First-principles data

- tungsten hemicarbide [P3̄1m, No. 162], fluorine at an interstitial site (Fᵢ), at 1 bar F₂, assuming no compound formation: r2SCAN+rVV10 on rescaled r2SCAN geometries (remark: not checked against measurements) log₁₀ solubility of F (F/host atomic ratio) at 100 °C -2.3, log₁₀ solubility of F (F/host atomic ratio) at 400 °C -3.2, log₁₀ solubility of F (F/host atomic ratio) at 800 °C -3.5